Computed values

1. rutile nickel fluoride in P4₂/mnm, #136, (001)-oriented surface, 7.7 Å thin film: WC (remark: doubtful) E_surf 1.06 J/m²
2. Ga₃P₂As in P3m1, #156, (112̄0)-oriented surface, 5.8 Å thin film: DFT (LDA) E_surf 0.97 J/m²
3. NbGeSb in P4/nmm, (100) surface, 9.2 Å film: PW91 (remark: doubtful: it includes the strain energy of another functional's geometry) E_surf 1.39 J/m²
4. InGaAs2 in R3m, (11-20) surface, 4.2 Å film: DFT (r2SCAN) (remark: doubtful: it includes the strain energy of another functional's geometry) E_surf 0.47 J/m²
5. ordered Cd₀.₂Hg₀.₂Zn₀.₆S in R3m, #160, (112̄0)-oriented surface, 5.9 Å thin film: rev-vdW-DF2 (remark: doubtful: it includes the strain energy of another functional's geometry) E_surf 0.51 J/m²
6. ScAg₂Al in Fm3̄m, #225, (110)-oriented surface, 6.9 Å thin film: PET-OMat-S (machine-learned potential) E_surf 1.09 J/m²
7. InBP₂ in R3m, #160, (112̄0)-oriented surface, 3.7 Å thin film: RPBE E_surf 0.04 J/m²
8. ordered Cd₀.₅Hg₀.₅S₀.₅Te₀.₅ in P3m1, #156, (112̄0)-oriented surface, 6.5 Å thin film: PET-OMAD-S (machine-learned potential) E_surf 0.19 J/m²
9. Pb3S2Se in P-3m1, (11-20) surface, 6.3 Å film: WC (remark: doubtful: it includes the strain energy of another functional's geometry) E_surf 0.62 J/m²
10. AlCu in R3̄m, #166, (112̄0)-oriented surface, 8.3 Å thin film: DFT-PBE E_surf 1.13 J/m²
11. TlBiSe₂ (thallium bismuth selenide) in R3̄m, #166, (112̄0)-oriented surface, 10.8 Å thin film: MACE-MPA-0 (machine-learned potential) E_surf 0.33 J/m²
12. TiNbO₄ in Cmmm, #65, (010)-oriented surface, 10.1 Å thin film: PBE+U (remark: doubtful: it includes the strain energy of another functional's geometry) E_surf 0.68 J/m²